Relaxed structures from a DFT study of an O vacancy near the interface of amorphous La2O3 on amorphous HfO2

They can include metastable forms and reference structures, such as a clean host or a free molecule. Learned potentials proposed many of the starting structures, and made any amorphous part.

A periodic cell (Hf40La36O133), relaxed in r2SCAN:
209
Lattice="11 0 0 0 11 0 0 0 24.8596" pbc="T T T"
La 1.969 9.16 0.093
La 1.237 4.699 0.307
O 4.415 6.134 0.313
O 8.284 2.164 0.364
Hf 9.676 7.106 0.356
O 0.594 7.35 0.875
La 7.627 10.553 0.917
O 0.677 10.807 0.864
La 4.376 1.936 1.099
O 8.867 8.522 1.442
O 0.327 3.021 1.491
La 7.588 4.346 1.46
O 5.896 8.527 1.618
O 9.503 5.628 1.736
O 2.889 8.565 2.064
O 6.016 0.584 2.253
O 3.74 3.794 2.37
La 4.048 6.002 2.854
La 0.755 0.787 2.958
O 3.248 0.835 3.114
O 6.385 5.698 3.061
La 4.561 9.783 3.236
La 0.807 7.959 3.343
O 9.487 0.142 3.401
La 7.697 7.701 3.418
O 8.162 3.456 3.538
La 10.599 4.269 3.674
O 1.587 5.86 3.773
La 7.566 1.22 4.013
O 0.966 2.573 4.535
La 3.454 2.771 4.53
O 9.737 7.84 4.464
O 6.616 9.415 4.522
O 1.106 10.025 4.482
O 3.877 8.187 4.988
O 4.285 4.934 5.05
O 5.762 2.247 5.261
La 6.611 4.497 5.286
La 9.876 10.07 5.687
O 7.326 6.652 5.819
O 10.001 4.367 5.867
O 8.488 0.917 6.199
La 2.653 10.466 6.244
La 2.609 6.396 6.322
O 0.683 7.676 6.499
La 9.612 6.564 6.62
La 5.683 8.225 6.551
O 2.821 1.925 6.744
La 0.473 2.623 6.901
O 5.071 10.455 7.128
O 0.568 10.872 7.198
La 6.563 1.224 7.415
O 1.658 4.556 7.638
O 9.106 8.829 7.651
O 3.065 8.706 7.848
O 6.46 3.542 7.926
O 4.33 5.847 7.889
La 3.906 3.508 8.247
La 0.651 8.837 8.543
O 9.606 6.031 8.945
O 5.915 8.117 9.107
O 0.462 2.403 9.316
La 4.365 9.976 9.393
O 7.403 0.236 9.525
O 4.476 1.39 9.537
La 7.68 4.837 9.543
La 8.056 8.928 9.688
La 0.572 4.954 9.902
La 3.981 6.624 9.981
O 1.701 7.094 10.012
O 2.089 10.336 10.012
La 9.697 0.988 10.171
O 2.876 4.056 10.355
O 10.239 9.613 10.406
O 9.022 3.33 10.526
La 2.131 1.472 10.667
O 5.857 4.137 11.102
La 6.138 1.812 11.28
O 3.916 8.595 11.57
O 7.854 5.928 11.746
La 1.31 8.86 11.774
O 8.354 1.169 12.127
O 0.097 1.373 12.192
O 7.621 9.533 12.312
O 3.844 1.654 12.354
O 0.919 4.645 12.412
O 4.4 5.905 12.356
O 10.795 7.093 12.35
La 9.583 3.263 12.848
La 3.135 3.923 12.777
Hf 6.349 5.165 12.821
La 8.675 7.669 13.079
O 2.032 10.718 13.232
O 7.166 3.31 13.316
Hf 4.231 7.715 13.335
O 6.014 0.771 13.585
O 2.225 7.484 13.584
Hf 8.017 10.961 13.611
O 6.229 7.203 13.667
Hf 0.738 6.162 13.814
Hf 3.865 0.378 13.99
Hf 0.405 0.596 14.1
O 9.866 9.891 14.102
O 4.42 9.452 14.426
O 9.57 1.534 14.508
O 5.215 4.385 14.486
O 1.337 2.279 14.632
O 10.593 4.554 14.726
O 7.896 5.832 14.799
Hf 6.272 2.464 14.942
O 2.381 5.025 14.89
O 10.313 7.242 15.014
O 4.187 1.996 15.069
O 7.646 8.985 15.422
O 4.458 7.067 15.484
O 7.478 0.781 15.655
Hf 6.567 7.123 15.745
O 2.735 10.875 15.917
O 8.063 3.334 16.023
Hf 1.122 3.705 15.986
Hf 9.715 8.937 16.044
Hf 4.121 4.896 16.132
Hf 9.383 5.458 16.126
O 10.988 0.032 16.171
Hf 3.968 9.1 16.419
O 5.136 0.023 16.5
Hf 9.281 1.452 16.591
O 5.463 3.008 16.873
O 2.91 3.423 16.881
O 0.391 5.665 16.903
O 8.658 7.199 17.014
Hf 6.848 10.26 17.04
Hf 3.769 1.517 17.18
O 10.698 2.851 17.187
O 5.939 5.576 17.189
O 2.238 8.366 17.173
O 5.774 8.448 17.227
O 8.851 10.483 17.429
Hf 1.451 10.33 17.538
O 3.349 6.045 17.646
O 10.845 8.915 17.701
Hf 7.124 3.671 17.843
O 8.775 4.885 18.02
O 1.849 1.352 18.07
O 8.006 1.866 18.2
Hf 1.432 6.62 18.3
O 3.503 10.293 18.28
O 1.43 4.511 19.01
Hf 4.854 6.28 18.977
O 6.265 10.335 18.983
O 4.619 1.684 19.144
Hf 0.582 2.629 19.191
Hf 8.888 6.498 19.193
O 8.504 8.481 19.186
Hf 9.865 9.978 19.348
O 10.15 0.996 19.399
O 0.972 10.198 19.545
O 6.867 6.515 19.603
O 10.858 6.992 19.671
O 7.03 3.448 19.841
O 4.473 4.578 19.842
Hf 4.491 10.784 19.957
O 2.729 6.657 20.088
O 4.817 7.955 20.132
Hf 6.75 8.657 20.15
Hf 8.47 1.917 20.34
O 9.952 3.374 20.286
O 1.734 2.616 20.847
Hf 5.282 2.84 20.782
Hf 2.447 4.689 20.823
O 3.186 9.672 21.218
O 9.067 5.853 21.294
O 10.293 9.212 21.285
O 5.791 9.985 21.428
O 0.66 5.234 21.505
Hf 1.23 9.954 21.474
O 6.761 1.659 21.594
O 4.154 1.07 21.668
O 7.548 7.888 21.819
Hf 10.813 7.034 21.932
Hf 3.626 7.64 21.857
O 3.748 3.511 22.015
Hf 10.131 4.053 22.272
O 6.147 4.203 22.305
O 9.121 2.202 22.382
O 1.53 8.124 22.414
Hf 7.365 5.917 22.527
O 2.99 5.841 22.603
Hf 8.512 9.515 22.571
O 1.098 0.458 22.678
O 5.387 6.643 22.717
Hf 2.506 2.012 22.811
Hf 4.989 10.681 23.133
O 0.668 3.141 23.357
O 8.42 4.373 23.443
O 9.705 8.077 23.383
Hf 7.277 2.536 23.481
Hf 4.524 4.756 23.612
O 10.619 5.75 23.66
O 4.115 8.783 23.667
O 6.681 9.401 23.876
O 9.016 10.797 23.912
O 3.358 0.558 24.132
O 6.062 0.972 24.177
O 3.092 3.371 24.368
La 10.492 1.433 24.544
O 7.428 6.599 24.48
Hf 5.686 7.715 24.684
O 5.87 3.613 24.76

A periodic cell (Hf40La36O133, charge +2), relaxed in r2SCAN:
209
Lattice="11 0 0 0 11 0 0 0 24.8596" pbc="T T T"
La 1.962 9.224 0.085
O 4.418 6.248 0.297
O 8.287 2.228 0.374
La 1.21 4.777 0.362
Hf 9.643 7.15 0.358
O 0.571 7.403 0.837
La 7.636 10.599 0.937
O 0.693 10.89 0.86
La 4.364 1.998 1.137
O 0.33 3.064 1.496
La 7.549 4.416 1.517
O 8.872 8.554 1.462
O 5.914 8.659 1.554
O 9.51 5.642 1.701
O 2.873 8.62 2.048
O 6.02 0.644 2.268
O 3.785 3.849 2.396
La 4.033 6.081 2.889
La 0.738 0.817 2.979
O 3.237 0.885 3.128
O 6.373 5.783 3.076
La 4.553 9.833 3.217
La 0.78 7.996 3.316
O 9.453 0.175 3.386
La 7.689 7.768 3.45
O 8.121 3.503 3.561
La 10.577 4.306 3.681
O 1.555 5.881 3.677
La 7.535 1.253 4.05
O 0.938 2.608 4.545
La 3.426 2.829 4.537
O 9.736 7.863 4.48
O 6.605 9.489 4.522
O 1.098 10.052 4.497
O 3.911 8.139 4.905
O 4.255 4.966 5.077
O 5.727 2.28 5.313
La 6.591 4.541 5.315
La 9.874 10.103 5.688
O 7.319 6.71 5.823
O 9.974 4.402 5.871
O 8.503 0.954 6.234
La 2.663 10.571 6.237
La 2.607 6.458 6.338
O 0.659 7.668 6.532
La 5.654 8.262 6.53
La 9.586 6.583 6.65
O 2.775 1.966 6.778
La 0.406 2.676 6.906
O 5.107 10.502 7.132
O 0.567 10.931 7.209
La 6.58 1.259 7.452
O 1.643 4.596 7.626
O 9.158 8.853 7.657
O 3.08 8.789 7.77
O 6.461 3.621 7.867
O 4.343 5.9 7.867
La 3.935 3.557 8.159
La 0.673 8.909 8.508
O 9.524 5.959 9.004
O 5.914 8.103 9.104
O 0.294 2.51 9.345
La 4.404 10.018 9.389
O 4.54 1.444 9.485
O 7.356 0.155 9.603
La 7.614 4.761 9.559
La 8.06 8.874 9.667
La 0.648 5.047 9.86
O 1.787 7.114 9.932
La 4.075 6.637 9.982
O 2.12 10.379 9.988
La 9.666 0.904 10.199
O 2.897 4.076 10.272
O 10.255 9.556 10.433
La 2.123 1.549 10.494
O 8.481 2.938 10.552
O 5.8 4.132 11.173
La 6.226 1.788 11.277
O 3.956 8.59 11.557
La 1.392 8.783 11.706
O 8.086 5.534 11.958
O 0.095 1.409 12.092
O 7.517 9.253 12.21
O 3.775 1.606 12.276
O 10.878 7.008 12.291
O 8.467 0.971 12.424
O 0.972 4.579 12.38
O 4.457 5.927 12.374
La 3.225 3.912 12.645
La 9.462 3.298 12.793
Hf 6.354 5.088 12.91
La 8.759 7.482 13.034
Hf 4.306 7.741 13.344
O 1.917 10.519 13.263
O 7.136 3.187 13.353
O 5.947 0.688 13.58
O 2.316 7.401 13.559
Hf 7.744 10.62 13.586
O 6.307 7.124 13.678
Hf 0.827 6.098 13.775
Hf 0.286 0.51 13.875
Hf 3.652 0.449 13.954
O 9.789 9.947 14.049
O 1.787 1.92 14.381
O 4.388 9.537 14.388
O 5.238 4.342 14.534
O 10.641 4.581 14.7
O 10.206 2.027 14.75
O 2.363 4.838 14.829
O 7.956 5.753 14.877
Hf 6.306 2.302 14.97
O 10.377 7.283 14.952
O 4.281 1.947 15.113
O 7.709 8.951 15.398
O 4.529 7.156 15.49
O 7.7 0.652 15.566
Hf 1.065 3.299 15.586
Hf 6.619 7.049 15.771
Hf 9.807 8.966 15.958
O 2.835 10.889 15.977
O 8.047 3.133 16.065
Hf 4.034 4.746 16.126
O 0.048 10.885 16.083
Hf 9.525 5.518 16.178
Hf 4.091 9.146 16.392
O 5.334 0.03 16.577
Hf 9.363 1.448 16.564
O 2.77 3.295 16.805
O 5.457 2.978 16.931
O 0.384 5.815 16.937
O 8.71 7.202 17.012
Hf 3.831 1.48 17.187
O 10.825 2.806 17.193
O 5.942 5.517 17.207
O 2.388 8.418 17.215
Hf 6.985 10.181 17.152
O 5.873 8.427 17.272
Hf 1.504 10.358 17.517
O 9.022 10.436 17.532
O 3.318 6.003 17.576
O 0.01 8.777 17.638
Hf 7.169 3.579 17.849
O 8.78 4.85 18.02
O 1.898 1.327 18.095
Hf 1.455 6.764 18.236
O 8.265 1.819 18.302
O 3.552 10.368 18.279
Hf 4.829 6.233 18.897
O 1.472 4.662 19.011
Hf 0.821 2.83 19.074
O 8.256 8.425 19.082
O 6.302 10.346 19.058
O 4.644 1.73 19.169
Hf 8.77 6.438 19.215
Hf 9.921 9.458 19.297
O 0.674 10.544 19.505
O 10.662 7.275 19.648
O 6.787 6.429 19.689
O 7.012 3.362 19.843
O 4.405 4.595 19.842
O 4.72 7.928 20.028
Hf 4.495 10.852 19.958
O 2.614 6.752 20.092
O 10.118 2.932 20.221
Hf 6.583 8.587 20.178
Hf 8.374 1.798 20.452
O 8.682 10.78 20.637
O 1.865 2.72 20.81
Hf 5.238 2.891 20.816
Hf 2.449 4.8 20.873
O 3.083 9.719 21.046
O 9.043 5.764 21.229
O 10.356 9.134 21.325
O 0.571 5.272 21.387
O 5.699 9.931 21.435
Hf 1.188 10.084 21.421
O 4.134 1.117 21.675
O 6.684 1.659 21.685
O 7.635 7.947 21.734
Hf 3.584 7.737 21.831
Hf 10.836 7.091 21.981
O 3.763 3.604 22.076
Hf 10.127 4.072 22.248
O 6.152 4.274 22.297
O 9.056 2.264 22.402
O 1.521 8.239 22.422
Hf 7.365 5.966 22.505
Hf 8.56 9.618 22.532
O 2.953 5.946 22.6
O 1.101 0.536 22.66
O 5.38 6.743 22.66
Hf 2.505 2.107 22.832
Hf 5.014 10.797 23.151
O 0.665 3.201 23.323
O 8.435 4.444 23.443
O 9.641 8.102 23.379
Hf 7.256 2.626 23.538
Hf 4.523 4.846 23.647
O 10.639 5.788 23.621
O 4.11 8.903 23.623
O 6.736 9.486 23.803
O 9.097 10.798 23.932
O 3.372 0.655 24.126
O 6.072 1.038 24.248
O 3.073 3.478 24.399
O 7.402 6.666 24.449
La 10.494 1.51 24.581
Hf 5.688 7.814 24.64
O 5.856 3.7 24.767

A periodic cell (Hf40La36O133, charge +2), relaxed in r2SCAN:
209
Lattice="11 0 0 0 11 0 0 0 24.8596" pbc="T T T"
La 1.89 9.108 0.08
O 8.324 2.241 0.303
O 4.312 6.194 0.29
Hf 9.93 6.832 0.471
La 1.51 4.492 0.715
O 8.896 8.602 0.748
O 0.627 10.785 0.808
La 7.77 10.94 1.012
La 4.372 2.007 1.138
O 0.724 7.163 1.097
La 7.621 4.33 1.535
O 0.309 2.867 1.648
O 5.766 8.284 1.758
O 9.245 5.922 2.123
O 2.832 8.667 2.088
O 5.989 0.62 2.265
O 3.483 3.912 2.298
La 0.675 0.768 2.909
La 4.118 6.133 2.876
O 9.216 0.197 3.01
O 3.201 0.927 3.099
O 6.365 5.647 3.068
La 4.528 9.818 3.199
La 7.703 7.699 3.359
O 8.075 3.376 3.578
La 0.941 7.923 3.578
La 10.512 4.218 3.781
O 1.511 5.727 3.926
La 7.432 1.156 4.158
O 9.725 8.017 4.415
La 3.31 2.871 4.506
O 6.584 9.45 4.501
O 1.044 10.097 4.539
O 0.842 2.495 4.601
O 3.83 8.104 4.858
O 4.278 4.973 5.026
O 5.641 2.291 5.294
La 6.578 4.492 5.31
O 7.332 6.713 5.705
La 9.873 10.085 5.74
O 9.886 4.357 5.929
O 8.522 0.953 6.249
La 2.637 10.58 6.249
La 2.618 6.368 6.348
O 0.676 7.685 6.406
La 5.654 8.252 6.469
La 9.586 6.597 6.598
O 2.762 1.952 6.743
La 0.401 2.615 6.952
O 5.093 10.475 7.086
O 0.555 10.888 7.257
La 6.561 1.237 7.489
O 1.628 4.566 7.637
O 9.149 8.84 7.627
O 3.086 8.727 7.765
O 6.463 3.548 7.931
O 4.349 5.812 7.884
La 3.913 3.49 8.214
La 0.695 8.818 8.509
O 9.6 6.071 8.927
O 5.95 8.093 9.058
O 0.469 2.426 9.352
La 4.4 9.952 9.356
O 7.414 0.187 9.522
O 4.536 1.377 9.487
La 7.689 4.831 9.533
La 8.085 8.886 9.671
La 0.62 4.986 9.879
La 4.06 6.588 9.978
O 1.776 7.088 9.967
O 2.131 10.321 9.972
La 9.723 0.944 10.146
O 2.918 4.07 10.325
O 10.28 9.575 10.381
O 8.923 3.243 10.493
La 2.163 1.455 10.63
O 5.857 4.156 11.115
La 6.198 1.816 11.259
O 3.984 8.591 11.545
La 1.36 8.841 11.729
O 7.934 5.85 11.787
O 8.392 1.126 12.112
O 0.135 1.363 12.143
O 3.89 1.646 12.311
O 10.852 7.076 12.313
O 7.659 9.486 12.305
O 0.975 4.637 12.379
O 4.445 5.912 12.382
La 3.192 3.914 12.709
La 9.59 3.267 12.795
Hf 6.386 5.149 12.836
La 8.743 7.638 13.058
O 2.077 10.698 13.174
O 7.19 3.29 13.295
Hf 4.284 7.74 13.313
O 6.059 0.747 13.563
O 2.282 7.496 13.558
Hf 8.043 10.921 13.589
O 6.287 7.194 13.685
Hf 0.801 6.153 13.776
Hf 3.896 0.371 13.94
Hf 0.45 0.586 14.017
O 9.925 9.879 14.073
O 9.63 1.535 14.441
O 4.487 9.466 14.418
O 1.439 2.248 14.56
O 5.288 4.398 14.557
O 10.663 4.545 14.7
O 2.437 5.055 14.826
O 7.991 5.841 14.828
Hf 6.319 2.422 14.925
O 4.258 1.973 15.039
O 10.392 7.249 15.007
O 7.741 8.981 15.437
O 4.503 7.094 15.498
O 7.532 0.747 15.656
Hf 6.673 7.139 15.734
Hf 1.205 3.66 15.908
O 2.81 10.887 15.873
O 8.165 3.296 15.969
Hf 9.817 8.95 16.009
O 0.049 0.022 16.116
Hf 4.105 5.064 16.059
Hf 9.5 5.475 16.138
Hf 4.038 9.148 16.417
Hf 9.34 1.485 16.492
O 5.229 10.992 16.553
O 3.012 3.527 16.839
O 5.609 2.86 16.882
O 0.513 5.661 16.854
O 8.736 7.208 17.035
Hf 3.869 1.552 17.123
O 10.785 2.84 17.134
Hf 6.924 10.225 17.111
O 6.045 5.56 17.21
O 2.307 8.442 17.172
O 5.849 8.436 17.23
O 8.953 10.505 17.41
Hf 1.494 10.432 17.507
O 10.969 8.899 17.709
Hf 7.23 3.589 17.786
O 3.413 6.139 17.753
O 1.938 1.47 17.89
O 8.821 4.881 18.016
O 8.246 1.899 18.236
Hf 1.459 6.74 18.232
O 3.504 10.412 18.257
Hf 5.04 6.212 18.925
O 4.618 1.757 19.146
Hf 0.822 2.77 19.118
O 1.475 4.635 19.063
O 6.288 10.303 19.075
Hf 8.826 6.459 19.211
O 8.339 8.464 19.209
Hf 9.782 9.853 19.276
O 0.64 10.858 19.436
O 10.751 6.893 19.478
O 6.933 3.504 19.771
O 4.357 4.703 19.915
Hf 4.494 10.869 19.944
O 6.879 6.46 19.968
O 4.736 7.867 20.026
O 10.142 2.944 20.113
O 8.779 0.12 20.331
O 2.201 6.895 20.301
Hf 6.644 8.638 20.324
Hf 8.402 2.016 20.415
O 1.885 2.688 20.808
Hf 5.211 2.917 20.784
Hf 2.425 4.792 20.905
O 3.045 9.732 20.893
O 10.51 9.048 21.008
O 9.151 5.813 21.288
Hf 1.183 10.148 21.32
O 5.584 9.888 21.496
O 6.689 1.781 21.648
Hf 0.122 7.146 21.553
O 4.154 1.103 21.683
O 0.628 5.213 21.762
Hf 3.578 7.806 21.828
O 7.727 8.097 21.885
O 3.729 3.6 22.064
O 6.089 4.304 22.262
O 9.066 2.452 22.427
Hf 7.325 6.019 22.36
O 1.572 8.375 22.44
O 3.018 5.977 22.567
O 1.135 0.488 22.676
Hf 10.123 4.211 22.657
O 5.369 6.815 22.655
Hf 2.518 2.068 22.835
Hf 5.011 10.8 23.229
O 10.1 7.577 23.33
O 0.76 3.052 23.388
Hf 7.216 2.704 23.483
O 8.245 4.592 23.488
Hf 4.519 4.851 23.601
Hf 8.498 8.881 23.58
O 4.038 8.896 23.66
O 9.03 10.717 23.695
O 6.537 9.539 24.124
O 3.383 0.63 24.188
O 6.061 1.14 24.234
O 7.393 6.897 24.27
La 10.503 1.359 24.427
O 3.184 3.394 24.382
O 10.507 5.092 24.444
Hf 5.574 7.772 24.701
O 5.879 3.769 24.805

A periodic cell (Hf40La36O133, charge -1, net moment 1 μB), relaxed in r2SCAN:
209
Lattice="11 0 0 0 11 0 0 0 24.8596" pbc="T T T"
La 1.967 9.182 0.087
La 1.238 4.721 0.287
O 4.409 6.141 0.326
O 8.275 2.173 0.385
Hf 9.675 7.125 0.36
O 0.593 7.369 0.883
La 7.619 10.568 0.904
O 0.666 10.819 0.872
La 4.381 1.945 1.094
O 8.868 8.546 1.448
O 0.326 3.045 1.499
La 7.589 4.361 1.457
O 5.893 8.527 1.635
O 9.49 5.66 1.76
O 2.884 8.59 2.067
O 6.015 0.587 2.264
O 3.766 3.799 2.387
La 4.053 6.01 2.858
La 0.763 0.799 2.96
O 3.25 0.843 3.125
O 6.389 5.707 3.071
La 4.564 9.791 3.24
La 0.812 7.969 3.342
O 9.503 0.158 3.427
La 7.705 7.709 3.413
O 8.165 3.464 3.54
La 10.606 4.28 3.666
O 1.593 5.867 3.769
La 7.573 1.228 4.012
O 0.976 2.586 4.537
La 3.463 2.779 4.535
O 9.742 7.852 4.469
O 6.625 9.42 4.532
O 1.113 10.033 4.487
O 3.886 8.185 4.988
O 4.293 4.943 5.062
O 5.769 2.252 5.264
La 6.619 4.503 5.285
La 9.879 10.077 5.692
O 7.332 6.655 5.826
O 10.003 4.372 5.863
O 8.488 0.924 6.205
La 2.655 10.472 6.248
La 2.62 6.402 6.336
O 0.689 7.676 6.501
La 9.617 6.567 6.623
La 5.692 8.23 6.551
O 2.828 1.926 6.747
La 0.479 2.633 6.901
O 5.071 10.455 7.131
O 0.57 10.872 7.204
La 6.561 1.227 7.419
O 1.665 4.556 7.635
O 9.109 8.829 7.652
O 3.063 8.709 7.842
O 6.463 3.541 7.937
O 4.329 5.843 7.908
La 3.906 3.507 8.259
La 0.652 8.835 8.548
O 9.618 6.028 8.943
O 5.915 8.12 9.105
O 0.48 2.401 9.31
La 4.361 9.963 9.398
O 7.415 0.244 9.517
O 4.48 1.379 9.54
La 7.689 4.84 9.554
La 8.052 8.939 9.696
La 0.57 4.946 9.922
La 3.985 6.605 10.01
O 1.706 7.088 10.013
O 2.09 10.325 10.014
La 9.707 0.998 10.168
O 2.883 4.058 10.365
O 10.24 9.611 10.403
O 9.064 3.355 10.532
La 2.141 1.463 10.679
O 5.867 4.135 11.109
La 6.136 1.812 11.293
O 3.913 8.574 11.575
O 7.832 5.952 11.726
La 1.306 8.846 11.781
O 8.356 1.171 12.115
O 0.108 1.377 12.166
O 10.796 7.065 12.34
O 7.606 9.536 12.283
O 3.854 1.659 12.358
O 0.925 4.627 12.421
O 4.401 5.892 12.378
La 3.141 3.909 12.813
Hf 6.357 5.168 12.838
La 9.595 3.255 12.865
La 8.675 7.676 13.068
O 2.053 10.726 13.199
O 7.172 3.307 13.316
Hf 4.228 7.709 13.357
O 6.022 0.766 13.59
O 2.215 7.48 13.591
Hf 8.03 10.949 13.598
O 6.23 7.212 13.668
Hf 0.734 6.147 13.822
Hf 3.877 0.38 14.006
O 9.863 9.863 14.015
Hf 0.428 0.588 14.08
O 4.413 9.449 14.432
O 9.583 1.506 14.484
O 5.229 4.388 14.502
O 1.319 2.282 14.648
O 10.599 4.539 14.739
O 7.889 5.815 14.768
O 2.379 5.024 14.9
Hf 6.283 2.459 14.952
O 10.302 7.224 14.998
O 4.198 2.016 15.06
O 7.655 8.993 15.396
O 4.459 7.052 15.485
O 7.498 0.776 15.655
Hf 6.578 7.125 15.749
O 2.745 10.916 15.899
O 8.093 3.327 16.016
Hf 1.128 3.708 16.028
Hf 9.739 8.939 16.018
Hf 4.128 4.917 16.145
Hf 9.366 5.446 16.117
O 10.983 10.912 16.059
Hf 3.95 9.136 16.437
O 5.157 0.039 16.485
Hf 9.323 1.406 16.571
O 5.504 2.975 16.889
O 2.933 3.421 16.883
O 0.38 5.657 16.91
O 8.604 7.181 16.983
Hf 6.86 10.253 17.032
Hf 3.772 1.509 17.186
O 10.718 2.799 17.203
O 5.939 5.573 17.197
O 2.253 8.351 17.172
O 5.772 8.459 17.211
O 8.876 10.464 17.409
Hf 1.405 10.337 17.555
O 3.338 6.044 17.662
O 10.867 8.768 17.657
Hf 7.169 3.631 17.852
O 8.781 4.887 18.019
O 1.853 1.357 18.089
O 8.122 1.86 18.228
Hf 1.406 6.683 18.285
O 3.521 10.312 18.271
O 1.42 4.502 19.021
Hf 4.855 6.296 18.979
O 6.262 10.349 18.971
O 4.615 1.686 19.158
Hf 0.571 2.606 19.227
Hf 8.884 6.516 19.184
O 8.521 8.493 19.169
Hf 9.95 9.988 19.291
O 6.871 6.534 19.611
O 1.068 10.05 19.558
O 10.231 0.993 19.702
O 10.85 6.987 19.691
O 7.022 3.425 19.839
O 4.477 4.601 19.858
Hf 4.484 10.783 19.966
O 2.719 6.684 20.09
O 4.824 7.979 20.135
Hf 6.776 8.687 20.141
O 9.936 3.414 20.303
Hf 8.487 1.898 20.394
Hf 5.278 2.848 20.786
Hf 2.437 4.706 20.808
O 1.74 2.627 20.868
O 9.06 5.872 21.309
O 10.292 9.212 21.297
O 3.203 9.7 21.284
O 5.803 10.009 21.429
O 0.665 5.254 21.528
Hf 1.212 9.961 21.492
O 6.755 1.674 21.629
O 4.154 1.09 21.679
O 7.54 7.903 21.828
Hf 10.806 7.059 21.927
Hf 3.622 7.658 21.853
O 3.744 3.532 22.019
Hf 10.123 4.078 22.274
O 6.148 4.22 22.31
O 9.121 2.222 22.417
O 1.532 8.134 22.429
Hf 7.364 5.935 22.536
O 2.991 5.86 22.613
Hf 8.515 9.526 22.559
O 1.097 0.483 22.699
O 5.386 6.657 22.731
Hf 2.504 2.024 22.813
Hf 4.982 10.684 23.132
O 0.662 3.163 23.367
O 9.704 8.093 23.394
Hf 7.267 2.552 23.495
O 8.412 4.389 23.461
Hf 4.519 4.773 23.604
O 10.609 5.766 23.679
O 4.114 8.79 23.687
O 6.671 9.411 23.887
O 9.002 10.822 23.902
O 3.356 0.564 24.147
O 6.051 0.98 24.191
O 3.092 3.383 24.375
La 10.487 1.45 24.54
O 7.427 6.614 24.494
Hf 5.679 7.724 24.692
O 5.866 3.627 24.767
